Simulation summary

Task: estimate the DFT-PBEsol result for Sn substituting for Sb in Zr5FeSb3 [P63/mcm] (1 in 12).
Answer: lattice constant a 8.547 Å, lattice constant c 5.725 Å, mean distance from the doped site to its 13 nearest neighbours 3.163 Å and change in volume per atom 0.162 %

Task: estimate the HISS result for an isolated sheet of ordered W0.2Mo0.8S0.8Se1.2.
Answer: calculated widest gap near the Fermi level 1.978 eV and calculated gap between filled and empty levels 1.978 eV

Q: What does MACE-MPA-0 (machine-learned potential) give for the (001) surface of Nb4CrN5 [I4/m] (6.5 Å film)?
A: The surface energy is 1.03 J/m2.

Q: What does r²SCAN+SOC give for monoclinic InCuPd4 [C2/m]?
A: The density of states within about 0.4 eV of the Fermi level is 0.481 states/eV per atom.